{"formula": "wolframite-type MoMnO4", "sg": "P2/c", "case": "vanadium on the molybdenum site, substituted fraction x = 1/4", "xc": "RPBE+U", "remark": "doubtful", "net spin moment of the cell [μB]": 0.126, "largest spin moment on one atom [μB]": 4.354}
{"formula": "GaInAsSb(11-20) slab", "sg": "P3m1", "case": "4.3 Å thick film", "xc": "PBEsol", "surface energy [J/m2]": 0.3}
{"formula": "GeSi2O6", "sg": "C2", "case": "neutral oxygen-site vacancy (VO) (site 2 of 3), periodic cell with 36 atoms", "xc": "PBE", "calculated widest gap near the Fermi level [eV]": 4.460, "calculated gap between filled and empty levels [eV]": 4.460}
{"formula": "Ge3Si7", "sg": "Cm", "xc": "PET-MAD-S 1.6 (machine-learned potential)", "formation energy [eV/atom]": 0.0}